| compound | system | method | remark | E$_B$(Ti 2p3/2) − E$_B$(substrate Ti 2p3/2) [eV] | final-state relaxation term in BE(Ti 2p3/2) − BE(substrate Ti 2p3/2) [eV] |
|---|---|---|---|---|---|
| pristine rutile TiO$_2$(110) | surface Ti atom (bonded to 5 O, and to C of the adsorbate; 0.9 Å below the adsorbate-free surface's top heavy atom) beside the adsorbed product of the step InMe3 → InMe2* + Me*, adsorbed at an areal density of 0.87/nm² | r²SCAN ΔSCF on r²SCAN+rVV10 geometries | its lab check passed, but had no case like this; the product may have lower forms; less sure, as electrons probably drifted into a level that the hole pulls down; less sure for a transition metal in a compound | -0.32 | 0.16 |